Simulation summary

The ($\mathrm{C_{Si}}$ + $\mathrm{C_{Si}}$) complex in quartz (SiO$_2$) (P3$_2$21, no. 154) (charge +1, spin 1/2, about C1 symmetry, nucleus: O with 2 Si at 1.60 to 1.61 Å, 2.6 Å from the atom with the most spin) was studied in r2SCAN on HSE06 geometries, where its nuclear quadrupole coupling constant of ¹⁷O equals -5.04 MHz and its integrated spin magnetization in the atom's Voronoi volume equals 0.020 electrons. Within r2SCAN meta-GGA, a Zn atom (bonded to 4 O at 1.85 to 2.17 Å) in amorphous-phase InGaZnO$_4$ (quenched structure 7, no defects) (remark: such values missed their lab check; a learned potential made the glass; the sign means little, as η is near 1) is found to have a ⁶⁷Zn C_Q of -35.6 MHz and an asymmetry η$_Q$ of the quadrupole coupling tensor of 0.92.